When tetragonal Ag2 Be1 S4 Si1 (I4̄) (at 300 K) is calculated with r2SCAN, the frequency below which heat is carried (50%) is 41 cm-1 and the frequency below which heat is carried (90%) is 227 cm-1.
We ran r2SCAN on orthorhombic magnesium tantalum niobium oxide (MgTaNbO₆) (P2₁2₁2) (at 300 K) and found that its frequency below which heat is carried (50%) is 59 cm-1 and its frequency below which heat is carried (90%) is 168 cm-1.
When ZnNiPtO4 (Imma) (at 300 K) is calculated with r2SCAN+U, the frequency below which heat is carried (50%) is 59 cm-1 and the frequency below which heat is carried (90%) is 122 cm-1.
When tetragonal C1 Si3 (P4̄m2) (at 300 K) is calculated with r2SCAN, the frequency below which heat is carried (50%) is 135 cm-1 and the frequency below which heat is carried (90%) is 227 cm-1.
We ran r2SCAN on 2H-AgGaO₂ (at 600 K) and found that its frequency below which heat is carried (50%) is 94 cm-1 and its frequency below which heat is carried (90%) is 252 cm-1.
When CrVAsO6 (P42nm) (at 300 K) is calculated with r2SCAN+U, the frequency below which heat is carried (50%) is 102 cm-1 and the frequency below which heat is carried (90%) is 268 cm-1.
We ran r2SCAN on orthorhombic Ba2 Ge1 O4 (Pnma) (at 300 K) and found that its frequency below which heat is carried (50%) is 36 cm-1 and its frequency below which heat is carried (90%) is 130 cm-1.
We ran r2SCAN on antiperovskite Ca₃BiN (at 600 K) and found that its frequency below which heat is carried (50%) is 69 cm-1 and its frequency below which heat is carried (90%) is 274 cm-1.
When tetragonal Nd2 O2 Te1 (I4/mmm) (at 600 K) is calculated with r2SCAN, the frequency below which heat is carried (50%) is 76 cm-1 and the frequency below which heat is carried (90%) is 396 cm-1.
We ran r2SCAN on tetragonal tantalum molybdenum nitride (TaMoN) (P4/nmm) (at 600 K) and found that its frequency below which heat is carried (50%) is 123 cm-1 and its frequency below which heat is carried (90%) is 212 cm-1.
When GaAlO3 (Pna21) (at 600 K) is calculated with r2SCAN, the frequency below which heat is carried (50%) is 77 cm-1 and the frequency below which heat is carried (90%) is 337 cm-1.
We ran r2SCAN on trigonal silver zinc indium fluoride (AgZnInF₆) (P3̄1c) (at 300 K) and found that its frequency below which heat is carried (50%) is 39 cm-1 and its frequency below which heat is carried (90%) is 187 cm-1.
We ran r2SCAN on rhombohedral B6 C1 (R3̄m) (at 600 K) and found that its frequency below which heat is carried (50%) is 207 cm-1 and its frequency below which heat is carried (90%) is 415 cm-1.
When cubic lanthanum palladium oxide (La₂Pd₂O₇) (Fd3̄m) (at 600 K) is calculated with r2SCAN, the frequency below which heat is carried (50%) is 62 cm-1 and the frequency below which heat is carried (90%) is 211 cm-1.
When tetragonal O1 Sr2 Te1 (P4/nmm) (at 600 K) is calculated with r2SCAN+rVV10, the frequency below which heat is carried (50%) is 57 cm-1 and the frequency below which heat is carried (90%) is 157 cm-1.
We ran r2SCAN on tetragonal barium strontium magnesium fluoride (BaSrMg₂F₈) (I4̄) (at 300 K) and found that its frequency below which heat is carried (50%) is 44 cm-1 and its frequency below which heat is carried (90%) is 176 cm-1.
We ran r2SCAN on delta′-NbN (P63/mmc) (at 600 K) and found that its frequency below which heat is carried (50%) is 182 cm-1 and its frequency below which heat is carried (90%) is 236 cm-1.
When monoclinic hafnium zirconium sulfide (HfZrS₆) (Pm) (at 600 K) is calculated with r2SCAN+rVV10, the frequency below which heat is carried (50%) is 55 cm-1 and the frequency below which heat is carried (90%) is 145 cm-1.
When monoclinic silver manganese oxide (AgMnO₂) (C2/m) (at 600 K) is calculated with r2SCAN+U, the frequency below which heat is carried (50%) is 90 cm-1 and the frequency below which heat is carried (90%) is 283 cm-1.
We ran r2SCAN on LaGeBO5 (P31) (at 300 K) and found that its frequency below which heat is carried (50%) is 55 cm-1 and its frequency below which heat is carried (90%) is 393 cm-1.
When orthorhombic yttrium sulfide (Y₂S₃) (Pnma) (at 300 K) is calculated with r2SCAN, the frequency below which heat is carried (50%) is 65 cm-1 and the frequency below which heat is carried (90%) is 153 cm-1.
When orthorhombic zinc cobalt palladium oxide (ZnCoPdO₄) (Imma) (at 600 K) is calculated with r2SCAN+U, the frequency below which heat is carried (50%) is 65 cm-1 and the frequency below which heat is carried (90%) is 184 cm-1.
We ran r2SCAN on half-Heusler GdNiSb (at 600 K) and found that its frequency below which heat is carried (50%) is 72 cm-1 and its frequency below which heat is carried (90%) is 135 cm-1.
When Lu2MnS4 (Fd-3m) (at 600 K) is calculated with r2SCAN, the frequency below which heat is carried (50%) is 29 cm-1 and the frequency below which heat is carried (90%) is 81 cm-1.